Ru(0001)-(2×2)-O (0.25 ML, hcp sites), reaction HfCp(NMe2)3 → Hf(C5H5)(NMe2)2* + NMe2* (HfCp(NMe2)3 = (cyclopentadienyl)tris(dimethylamido)hafnium), simulation cell cross-section 1.01 nm² by RPBE//r2SCAN+rVV10 (remark: r2SCAN+rVV10 missed its lab check on barriers; crowded by its periodic images) → ΔE$_{TS}$ (vs. separated reactants) 2.12 eV
clean copper (111) surface, reaction RuO4 → RuO3* + O* at a full inhibitor layer of butyltrihydroxysilane (bound by Si(nBu)(OH)3 → SiC4H11O3* + ½ H2; 5.4 per nm²), simulation cell cross-section 1.48 nm² by r2SCAN+rVV10 (remark: not checked against measurements; a higher saddle may lie on the way; from a constrained structure, not a true saddle; the inhibitors move aside, over an unknown barrier; the reference layer relaxed to a lower form) → ΔE$_{TS}$ (vs. separated reactants) 1.31 eV, activation barrier from the adsorbed state 1.88 eV, shift of the transition-state energy by the inhibitor, inhibited less uninhibited surface, each at its best site 4.12 eV
bare TiN(100) surface, reaction Si2Cl6 → Si(SiCl3)Cl2* + Cl* at a full inhibitor layer of butanethiol (bound by BuSH → C4H9S* + ½ H2; 5.6 per nm²), less one molecule per cell,, simulation cell cross-section 1.78 nm² by optB88-vdW//r2SCAN+rVV10 (remark: not checked against measurements; from a constrained structure, not a true saddle; the inhibitors move aside, over an unknown barrier; the reference layer relaxed to a lower form; the top may be a constrained point on the way into the layer) → ΔE$_{TS}$ (vs. separated reactants) 0.71 eV, shift of the transition-state energy by the inhibitor, inhibited less uninhibited surface, each at its best site 3.57 eV
a-HfO$_{2}$ with an OH site density of 6.7 sites/nm², reaction Si(nPr)Cl3 → Si(nPr)Cl2* + Cl* (Si(nPr)Cl3 = trichloro(propyl)silane), simulation cell cross-section 1.19 nm² by HSE06-D3(BJ)//r2SCAN+rVV10 (remark: r2SCAN+rVV10 missed its lab check on barriers; a lower path may exist; one patch of a glass that a learned potential made; other bonds change too) → ΔE$_{TS}$ (vs. separated reactants) -0.64 eV
clean tungsten (110) surface, reaction HfCp2Cl2 → Hf(C5H5)2Cl* + Cl* (HfCp2Cl2 = dichlorobis(cyclopentadienyl)hafnium) at a full inhibitor layer of butanethiol (bound by BuSH → C4H9S* + ½ H2; 6.1 per nm²), less one molecule per cell,, simulation cell cross-section 1.48 nm² by r2SCAN+rVV10 (remark: not checked against measurements; from a constrained structure, not a true saddle; its electronic state is in doubt; the reference layer relaxed to a lower form) → ΔE$_{TS}$ (vs. separated reactants) 1.04 eV, activation barrier from the adsorbed state 1.67 eV
a-SiO$_{2}$ with an OH site density of 4.1 sites/nm², reaction O-H* + MoO2Cl2 → O-MoO2Cl* + HCl at a full inhibitor layer of octylphosphonic acid (bound by OctPO3H2 + OH* → PC8H18O3* + H2O; 4.1 per nm²), less one molecule per cell,, simulation cell cross-section 1.45 nm² by rev-vdW-DF2//r2SCAN+rVV10 (remark: not checked against measurements; one patch of a glass that a learned potential made; the reference layer relaxed to a lower form; the slab has a lower form; the top may be a constrained point on the way into the layer) → ΔE$_{TS}$ (vs. separated reactants) -0.13 eV